Calculated properties

[r²SCAN+D3(BJ)] AgAuSn [F-43m], neutral Au vacancy, 24-atom cell, from the pure elements (remark: doubtful: it includes the strain energy of another functional's geometry): defect formation energy = 1.05 eV
[EAM (force field)] monoclinic Ta5Mo intermetallic [C2/m, monoclinic], (100) surface plane, 9.8 Å film: surface energy = 2.51 J/m²
[r2SCAN meta-GGA] monoclinic BaCdSbBr [C2/m, monoclinic]: theoretical band gap = 0.39 eV
[MACE-MPA-0 (machine-learned potential)] tetragonal Pt3Cu2 intermetallic [P4/m, tetragonal]: volume = 14.2 Å³ per atom
[WC] Hf2PdGe2 [P4/mbm]: density of states within about 0.4 eV of the Fermi level = 0.403 states/eV per atom
[GGA-PBEsol] Ca2GeP2 [Cmc21], (100) surface, 7.6 Å film: surface energy = 0.81 J/m²
[OFR2] rhombohedral GaAl6PAs6 [R3m, rhombohedral], P_Al[0] (site 5 of 6), 42-atom cell, from the pure elements (remark: doubtful: it includes the strain energy of another functional's geometry): defect formation energy = 2.87 eV
[r2SCAN meta-GGA] monoclinic tin sulfide Sn6S5 [C2/m, monoclinic]: mean distance from S to its 6 nearest neighbours = 2.924 Å
[HSE06 hybrid DFT] monoclinic TlCdFBr2 [P21/m, monoclinic], freestanding sheet, 2 layers: ionization potential = 7.20 eV
[r²SCAN+SOC] CaPdAgZn [R3m]: density of states within about 0.4 eV of the Fermi level = 0.377 states/eV per atom
[HSE06 hybrid DFT] tetragonal WRu3 intermetallic [I4/mmm, tetragonal]: density of states within about 0.2 eV of the Fermi level = 0.639 states/eV per atom
[r2SCAN meta-GGA] monoclinic Nb4Se3S3 [Pm, monoclinic]: lattice constant a = 6.422 Å, lattice constant b = 3.418 Å, lattice constant c = 9.144 Å, density = 6.012 g/cm³, mean distance to the nearest neighbour = 2.498 Å, β of the conventional cell = 104.1 °